Calculated properties

CH2CH* dissociation into CH2* and CH* on W(110) was studied in optB88-vdW//rev-vdW-DF2 (remark: the same calculation in rev-vdW-DF2 missed its lab check), where its forward activation barrier from the adsorbed reactant equals 0.84 eV. A surface Ru atom (bonded to 9 Ru, and to 2 C and Ru of the adsorbate; 0.2 Å above the adsorbate-free surface's top heavy atom) beside reacted RuCp2 (split into C10H9Ru (on Ru) and H (on Ru)) on uncovered (0001) face of ruthenium (θ = 0.99 nm⁻²) was studied in PBEsol ΔSCF on r2SCAN+rVV10 geometries (remark: its lab check passed, but had no case like this; other products may be lower), where its Fermi-referenced Ru 3d5/2 XPS binding energy calibrated to a single measured peak equals 279.95 eV and its ΔEB(Ru 3d5/2) relative to the substrate line equals -0.05 eV. Within optB88-vdW//rev-vdW-DF2, the reaction Cu(P(CH3)3)* → Cu* + P(CH3)3* on Cu(111) (remark: this method puts whole depositions too far uphill) is found to have a reaction energy relative to isolated adsorbed species, without coadsorbate interactions of 0.17 eV. The band of the antisymmetric C-H stretch of CH2 bonded to C and N (the lower in wavenumber of 2 such; one mode per cell) at the reacting site after the step O-H* + Hf(NEtMe)4 → O-Hf(NEtMe)3* + HNEtMe on alpha-cristobalite SiO2 (101) surface carrying 4.9 × 10¹⁴ single silanols/cm² (slab model with a cell area of 1.6 nm²) was studied in r2SCAN+rVV10 (remark: not checked against measurements; the product may have lower forms), where its infrared intensity per cell for polarization perpendicular to the surface equals 7.1 km/mol. Within HSE06, an As DB (neighbors: 2 Ga, 1 In) with H added, close to the interface between Al2O3 and In0.5Ga0.5As(110) (depth 0.6 Å in In0.5Ga0.5As from interface 1, upper In0.5Ga0.5As(110)/Al2O3 interface) (remark: one site in one model; this method missed its lab check) is found to have an isotropic HFCC (75As) of the atom with the largest spin population, charge state +1 of 11.8 MHz. Within PBEsol ΔSCF on r2SCAN+rVV10 geometries, a surface Zn atom (bonded to 3 O, and to Cl of the adsorbate; 2.6 Å below the adsorbate-free surface's top heavy atom) beside reacted MoO2Cl2 (split into ClMoO2 (on F, O and Zn) and Cl (on Zn)) on fluorinated wurtzite ZnO(10-10), with 11.9 F per nm² (coverage 0.75 per nm²) (remark: its lab check passed, but had no case like this; the surface is metastable, as it has a lower form; its calibration, in a metal, may not carry over; other products may be lower) is found to have a Zn 2p3/2 BE (vs. E_vac of the adsorbate-free surface, one-point calibration to experiment) of 1027.90 eV. Within r2SCAN+rVV10, a P4mm PbTiO3(001) ferroelectric capacitor with SrO-terminated SrRuO3(001) top and bottom electrodes in short circuit (17 cation planes thick, ending in TiO2, cubic perovskite SrRuO3 strained to fit the film, abrupt single-domain model, with Sn in place of all the outermost cations at its top interface, polarized away from the top interface, planes counted from the interface that the polarization points away from) (remark: not checked against measurements) is found to have a local cation–anion polar displacement normal to the interface at cation plane 7 of 0.21 Å, a local cation–anion polar displacement normal to the interface at cation plane 8 of 0.25 Å, a local cation–anion polar displacement normal to the interface at cation plane 9 of 0.21 Å, a local cation–anion polar displacement normal to the interface at cation plane 10 of 0.25 Å, a local cation–anion polar displacement normal to the interface at cation plane 11 of 0.21 Å and a local cation–anion polar displacement normal to the interface at cation plane 12 of 0.25 Å. Within ωB97M-V//ωB97X-D3(BJ), the gas-phase ion-pair formation e⁻ + AlH2(nPr) → AlH2⁻ + nPr⁺ (rearranged) + e⁻ (remark: not checked against measurements) is found to have a reaction threshold energy from thermochemistry at 0 K of 9.33 eV. B on Al's site in wurtzite AlN (P63mc) (charge 0, atom: N with 1 B at 1.68 Å and 3 Al at 1.93 to 1.94 Å, 1.7 Å from the defect) was studied in PBEsol ΔSCF on r2SCAN geometries (remark: such values missed their lab check), where its N 1s core-level shift relative to the perfect crystal equals 0.26 eV. polarite (PdBi) (r²SCAN geometry, b < a < c setting) was studied in LAK, where its areal ballistic conductance for transport normal to the (001) plane equals 0.483 ×10¹⁵ S/m², its areal ballistic conductance for transport normal to the (100) plane equals 0.503 ×10¹⁵ S/m², its areal ballistic conductance for transport normal to the (010) plane equals 0.497 ×10¹⁵ S/m², its areal ballistic conductance for transport normal to the (110) plane equals 0.530 ×10¹⁵ S/m², its areal ballistic conductance for transport normal to the (101) plane equals 0.495 ×10¹⁵ S/m² and its areal ballistic conductance for transport normal to the (011) plane equals 0.510 ×10¹⁵ S/m². An ordered monolayer of the thiol C11H24OS (R-SH → RS* + H*, R = 11-hydroxyundecyl, H* on a surface anion) on clean monoclinic WO3(001) (surface density 3.69 molecules per nm², 2 in each cell) was studied in rev-vdW-DF2 (remark: not checked against measurements; protons moved, so the layer isn't quite the equation's product), where its energy change per molecule on reaction of the gas with the uncoated surface (negative if energy is released) equals -1.92 eV and its reaction energy per unit area relative to the uncoated surface and gas-phase molecules (negative = favorable) equals -7.1 eV/nm². Os(Si) in β-silicon nitride (ground-state configuration in each charge state) was studied in HSE06 (remark: the supercell may bias an open shell's anisotropy; not checked against measurements), where its lowest principal elastic dipole moment at charge -1 and EF = Ev (positive sign: defect expands the lattice) equals 1.2 eV, its P2 (principal elastic dipole components ordered P1 ≤ P2 ≤ P3, positive = expansive), q = -1, EF = E_VBM equals 13.4 eV and its largest principal value of the elastic dipole tensor in charge state -1 with the Fermi level at the VBM (positive for lattice expansion) equals 21.8 eV.